DFT results

PET-MAD-S 1.6 (machine-learned potential) predicts that FrAtBrCl [R3m, rhombohedral] has a cell volume per atom of 40 Å³ per atom.
GGA-PBEsol predicts that BaMgSe2 [P63/mmc] (remark: doubtful: two programs disagree under PBEsol) has a conduction-band effective mass of 0.19 mₑ.